gallium zinc oxide (amorphous, 2 Ga per 1 Zn), O atom (bonded to 3 Ga; 2.22 Å from the defect) at an O vacancy (charge 0; the missing O was bonded to 3 Ga; nearest metals Ga at 1.4 Å, Ga at 1.6 Å, Ga at 2.3 Å, Zn at 3.2 Å and Ga at 3.3 Å) / LAK on r2SCAN geometries (remark: such values missed their lab check; a learned potential made the glass) / quadrupole coupling C_Q of ¹⁷O: 5.53 MHz
wurtzite GaN with Ca on 25% of the cation sites and Ta on 12.5% of the cation sites, stress-free, one quasi-random Ga30Ca12Ta6N48 cell, single domain / DFT (LDA) (remark: not checked against measurements) / elastic constant C11: 206 GPa / elastic constant C12: 98 GPa / elastic constant C13: 85 GPa / elastic constant C33: 160 GPa / elastic constant C44: 44 GPa
stack of α-In2Se3 (fourfold side down), α-In2Se3 (fourfold side up) and α-In2Se3 (fourfold side down) (bottom to top) in AbBcA BaCcB CaAbC stacking, atomic planes listed from the bottom, A/B/C for anions and a/b/c for cations / optB86b-vdW (remark: not checked against measurements) / mean electrostatic potential at layer 2's atoms minus layer 1's (from the bottom): 36.7 mV / mean electrostatic potential at layer 3's atoms minus layer 2's (from the bottom): -29.5 mV
reaction SiH2(PH3)(g) + e⁻ → SiH2⁻(g) + PH3(g) / CCSD(T)//ωB97X-D3(BJ) (remark: not checked against measurements) / thermochemical threshold energy at 0 K: -0.13 eV
SiH* → H* + Si* on the Si-terminated (111) surface of NiSi2 / rev-vdW-DF2 (remark: not checked against measurements) / reaction energy (each species adsorbed separately): -0.28 eV
O vacancy occupied by two H in amorphous InGaZnO4, 16 sampled electron trap sites, E_F at the CBM / DD-PBE0 (remark: a learned potential made the glass; not checked against measurements) / share of sites whose stable charge is +2: 69 % / share of sites whose stable charge is 0: 31 %
tin dioxide in No. 136, shear displacement by [10-1] across the (101) plane, interplanar spacing 1.03 Å at the slip plane / DFT-r2SCAN (remark: not checked against measurements) / unstable stacking fault energy (also relaxed sideways): 3163 mJ/m² / fraction of the slip at the energy's maximum (also relaxed sideways): 0.31
surface reaction BHCl2_ads → BCl2_ads + H_ads on single-crystal Ni(111) / harmonic transition-state theory on rev-vdW-DF2 (remark: this method missed its lab check on barriers) / log10 of the forward rate constant in s⁻¹ (200 °C): 12.0 / log10 of the forward rate constant in s⁻¹ (300 °C): 12.4 / log10 of the forward rate constant in s⁻¹ (400 °C): 12.6 / log10 of the backward rate constant in s⁻¹ (300 °C, per site at unit coverages): 10.1 / log10 of the reaction probability per collision from the gas (300 °C): 0.0
the reaction Ta((CH3)3CN)(N(CH3)2)3* → Ta(N(CH3)2)3* + (CH3)3CN* on Si-terminated TaSi2(10-12) / r2SCAN+rVV10//rev-vdW-DF2 (remark: this method puts whole depositions too far uphill) / reaction energy (each species adsorbed separately): -1.50 eV
gas-phase dissociative ionization e⁻ + W(iPr)Cl5 → WCl5 + iPr⁺ + 2 e⁻ / r2SCAN-D4//ωB97X-D3(BJ) (remark: not checked against measurements) / thermochemical threshold energy at 0 K: 8.19 eV
slab of Si0.5Ge0.5(100)-(2×1) with each dimer atom capped by a single H and HCl subsequently added at an areal density of 2.4 nm⁻², recoil ejection of GeH2 from the surface, 1.22 nm² cell, 0 K, one simulation of a 5.174 eV kick along the outward normal to the whole GeH2 unit, which is anchored by 2 Ge-Ge bonds and whose Ge sits 3.11 Å below the top atom / r2SCAN molecular dynamics / largest displacement in the slab (as the GeH2 comes clear): 1.74 Å
surface-bound CH3C(CH3)N on silicon-terminated CoSi2(111) / optB88-vdW//rev-vdW-DF2 (remark: the same calculation in rev-vdW-DF2 missed its lab check) / formation energy (against CH4(g), NH3(g) and H2(g)): 1.74 eV
free pair of neutral potassium and copper atoms, lowest electronic state found, relative to the separated-atom limit / scalar-relativistic PBE0 (remark: not checked against measurements) / interaction energy (0.2 Å apart): 10313.4 eV / interaction energy (0.25 Å apart): 6356.3 eV / interaction energy (0.3 Å apart): 4081.9 eV / interaction energy (0.35 Å apart): 2747.3 eV / interaction energy (0.4 Å apart): 1936.5 eV / interaction energy (0.45 Å apart): 1416.1 eV
aqueous WO2(OH)-OWO2OH + HF2⁻ reaction (W–O cleavage, WO3 cluster model), pathway with the entering group first bound to the metal, at 1 M etchant with 3 more explicit waters / ωB97M-V/SMD//B3LYP-D4 (remark: this method missed its lab check; rough, as its top isn't a saddle; the metal has fewer neighbors than in many solids, so may react far more easily than its film; the metal may hold too few waters; ωB97M-V's barriers on metals are below measured ones; forms with a further bridge, which can be much lower, were left out) / Gibbs energy barrier at 25 °C (largest rise from the reactants or any minimum reached first): 36.6 kJ/mol / log10 of the Eyring rate per bond in s⁻¹ (25 °C, 1 mol/L of etchant): 6.4
gallium zinc oxide (amorphous, 1 Ga per 5 Zn), Zn atom (neighbours O at 1.93, 1.93 and 1.99 Å; nearest metal Zn at 2.53 Å; 2.21 Å from the defect) at an O vacancy (charge +1; the missing O was bonded to 5 Zn; nearest metals Zn at 2.2 Å, Zn at 2.2 Å, Zn at 2.3 Å, Zn at 2.4 Å and Zn at 2.7 Å) / LAK on r2SCAN geometries (remark: a learned potential made the glass; it may ionize in a larger cell; this form is never the stable one in HSE06) / net s spin on the atom (in its PAW sphere): 0.031 electrons / net p spin on the atom (in its PAW sphere): 0.039 electrons / net d spin on the atom (in its PAW sphere): 0.015 electrons
In-deficient site (V_In) with 2 H added, close to the a-HfO2/a-In3GaZn2O8 interface, z = 3.2 Å into amorphous In3GaZn2O8, with z = 0 at interface 1 / DFT-HSE06 (remark: one site in one model; includes a wider rearrangement of the stack; a broken-symmetry spin state; not checked against measurements) / binding energy (positive if bound) relative to 2 free H atoms (charge +2 before and after): 8.74 eV / binding energy (positive if bound) relative to 2 free H atoms (Fermi level at the VBM of amorphous In3GaZn2O8): 9.08 eV
gas-phase reaction GeCl4(NHMe2) → GeCl4 + HNMe2 / ωB97M-V//PBE0-D3(BJ) in PySCF (remark: not checked against measurements) / bond dissociation enthalpy at 298 K: 36.7 kJ/mol
amorphous In-Ga-Zn oxide (In:Ga:Zn = 1:3:2), In atom (with a share of the trapped electrons; neighbours O at 2.25, 2.30, 2.35, 2.56 and 2.64 Å; nearest metal Zn at 2.84 Å; 3.27 Å from the defect) at interstitial H (charge -1; as a hydroxyl; nearest metals Ga at 2.3 Å, Zn at 2.6 Å, Ga at 2.7 Å, Zn at 2.9 Å and Zn at 3.3 Å) / LAK ΔSCF on r2SCAN geometries (remark: not checked against measurements; a learned potential made the glass; metals trap two of the electrons, and in HSE06 such forms are almost never as stable as charge +1; without the cell's charged background, about 0.2 eV higher per unit of positive charge) / core-level In 3d binding-energy shift (relative to its element's mean in the defect-free film): -0.44 eV
vanadium-doped 2H-MoS2 (P63/mmc) at a doping concentration of 2.3×10²¹ cm⁻³ (12.5% of Mo sites), bulk layered compound, periodic impurities in the neutral charge state, lattice vectors from r2SCAN+rVV10 before doping, SOC off / TASK on r2SCAN+rVV10 geometries (remark: not checked against measurements; the band is ill-defined at some k-points) / band velocity relative to the undoped band's (corrected for the array's band folding, at the Fermi surface): 0.99 / spectral weight kept by the unfolded band (at the Fermi surface): 75 % / share of the band on V (at the Fermi surface): 5.9 % / share of the band on the replaced atom before doping (at the Fermi surface): 8.0 %
AlMe2(OiPr) adsorbed on hydroxylated monoclinic ZrO2(-111), with 4.5 bridging OH per nm², 0.75 intact molecules per nm² / r2SCAN+rVV10 (remark: a bond of the surface opens) / shortest bond from adsorbate O to surface Zr: 2.22 Å / shortest bond from adsorbate Al to surface O: 1.84 Å / largest change in Al-O bond length on adsorption: 0.135 Å / largest change in Al-C bond length on adsorption: 0.053 Å / largest change in C-O bond length on adsorption: 0.037 Å
V_O near the a-HfO2/a-In2O3 interface, 5.4 Å into the amorphous HfO2 from interface 1, total charge 0, reaction: the O vacancy + H2 → 2 H on its cations / HISS (remark: one path at one site in one model; may include a change elsewhere in the stack; not checked against measurements) / energy of the final state relative to the neutral site alone and H2 in the gas: -1.49 eV
amorphous Al2O3 film surface with an areal OH density of 7.2/nm², reaction [C2H5O]* + HfCl4 → Cl* + [C2H5O]HfCl3 at a full inhibitor layer of ethanol (bound by EtOH + OH* → C2H5O* + H2O; 5.4 per nm²), less one molecule per cell,, 1.11 nm² periodic slab model / HSE06-D3(BJ)//r2SCAN+rVV10 (remark: not checked against measurements; from a constrained structure, not a true saddle; one patch of a glass that a learned potential made; the products lie above the transition state; the slab has a lower form) / transition-state energy (relative to the separated reactants): -0.46 eV
gaseous Li(Me-amd), Me-amd: N,N'-dimethylacetamidinato / PBE0-D3(BJ) / Li-N distance (centre to ligand): 1.870 Å / intrinsic atomic orbital charge on the central Li: 0.83 e / Bader charge on the central Li: 0.91 e
indium zinc oxide (amorphous, 1 In per 3 Zn), O atom (bonded to 1 In and 3 Zn at 1.97 to 2.21 Å), non-defective cell, melt-quench realization 1 / LAK on r2SCAN geometries (remark: such values missed their lab check; a learned potential made the glass) / quadrupole coupling C_Q of ¹⁷O: 2.87 MHz
amorphous indium gallium zinc oxide with an atomic ratio of In:Ga:Zn = 2:2:1, Zn atom (bonded to 4 O at 1.94 to 2.09 Å), non-defective cell, melt-quench realization 4 / HSE06 on r2SCAN geometries (remark: such values missed their lab check; a learned potential made the glass) / quadrupole coupling C_Q of ⁶⁷Zn: -22.7 MHz
MoO(NH)Cl2* dissociation to Mo(NH)Cl2* and O* on the Mo/N termination of β-Mo2N(001) / RPBE//rev-vdW-DF2 (remark: this method puts whole depositions too far uphill) / reaction energy (each species adsorbed separately): 1.06 eV
zinc-blende silicon carbide, H interstitial, 3C polytype, charge 0, spin 1/2, about Cs symmetry, nucleus: Si with 1 H at 1.66 Å and 3 C at 1.82 Å, with the most spin / DD-PBE0 on HSE06 geometries (remark: this charge is never the stable one; the cell is far too small for this state; the isotropic part lacks core polarization) / isotropic ²⁹Si hyperfine coupling a: -39.2 MHz / axial ²⁹Si hyperfine coupling b (A∥ = a + 2b): -18.4 MHz
Si(100)-(2×1), with one F on each dimer atom, etch step (*Ge)(*Si)SiF2 + HF(g) → (*Si)SiF3 + *GeH (HF breaking the Si-Ge back bond; once the site has reacted with 1 F2; Ge in place of one of the site's Si neighbours), 1.18 nm² cell / ωB97M-V//r2SCAN+rVV10 with a CCSD(T) cluster correction (remark: r2SCAN+rVV10 missed its lab check on barriers) / activation barrier (from the adsorbed state): 1.66 eV / transition-state energy (relative to the separated reactants): 1.35 eV / reverse barrier: 2.47 eV / overall barrier (largest rise from any state to a later one): 1.66 eV
gas-phase dissociative ionization e⁻ + GaMe(OEt) → Ga(OEt) + CH3⁺ + 2 e⁻ / PBE0-D3(BJ)//ωB97X-D3(BJ) (remark: not checked against measurements) / thermochemical threshold energy at 0 K: 10.93 eV
second transition state in the aqueous cleavage of the Si-O bond of Si(OCH3)2(CH=CH2)-OCH3 by acid hydrolysis with H3O⁺, 3 further explicit waters, etchant at 1 mol/L, associative path; at this point: Si-O breaks and H transfer / B3LYP-D4/C-PCM / Si-O distance (bond to the leaving group): 2.326 Å / magnitude of the imaginary frequency: 90 cm-1
CH3CHC/Ir(111) / RPBE//rev-vdW-DF2 (remark: the same calculation in rev-vdW-DF2 missed its lab check) / formation energy (against CH4(g) and H2(g)): 2.80 eV
SiO2 on Si(001) (model 2), Si atom (bonded to 3 O at 1.61 to 1.65 Å and 1 Si at 2.49 Å; 1.2 Å from the defect's centre; 5.6 Å into the amorphous SiO2 from the interface) at an O vacancy (charge 0; 5.2 Å into the amorphous SiO2 from the interface) in a stack / r2SCAN ΔSCF on HSE06 geometries (remark: atoms' shifts narrowly missed their lab check; one small model of the interface; the frozen core made Si's shifts 12% too large in test molecules) / core-level Si 2p binding-energy shift (relative to the same atom without the defect): -0.66 eV